Computed values

1. spinel CdFe2O4 (space group Fd-3m): r2SCAN+U+rVV10 bulk modulus K 175 GPa
2. HfFeGe (space group P-62m): DFT (r2SCAN) bulk modulus K 146 GPa
3. Mg16Co15InGe16 (space group I-42m): DFT (r2SCAN) bulk modulus K 87 GPa
4. LaSc3Te6 (space group P21/c): r2SCAN+rVV10 bulk modulus K 50 GPa
5. BiMg2FeO6 (space group R3): r2SCAN+rVV10 bulk modulus K 155 GPa
6. Rh4Zn3Sb (space group I4/mmm): DFT (r2SCAN) bulk modulus K 194 GPa
7. Cu2HgSiSe2S2 (space group C2): DFT (r2SCAN) bulk modulus K 73 GPa
8. ordered Mg0.8Hg0.2S (space group R3m): DFT (r2SCAN) bulk modulus K 59 GPa
9. MnPt5 (space group Cmmm): DFT (r2SCAN) bulk modulus K 239 GPa
10. Sr2ZnGa7 (space group P-4m2): r2SCAN+rVV10 bulk modulus K 61 GPa
11. beta-CdP2 (space group P43212): DFT (r2SCAN) bulk modulus K 62 GPa
12. Ta3W (space group Immm): DFT (r2SCAN) bulk modulus K 227 GPa
13. LaPm2Si4 (space group Immm): DFT (r2SCAN) bulk modulus K 89 GPa
14. LiRu3Al4 (space group Pmmm): DFT (r2SCAN) bulk modulus K 167 GPa
15. ThW2Si2C (space group P4/mmm): DFT (r2SCAN) bulk modulus K 213 GPa
16. Tl4PbTe3 (space group I4/mcm): r2SCAN+rVV10 bulk modulus K 33 GPa